Formula & Symmetry & Method & E$_{form}$ [eV/atom] & observed \\
\hline
Cs$_2$GeF$_6$ & Fm$\bar{3}$m & r²SCAN & -3.0 & - \\
bismuthinite (Bi2S3) & Pnma & optB88-vdW & -0.4 & formation enthalpy = -143.1 kJ/mol (bismuthinite) \\
TiTa3 & Fm-3m & r²SCAN & 0.1 & - \\
Ca2GeV2O8 & C2/m & r²SCAN+U & -2.7 & - \\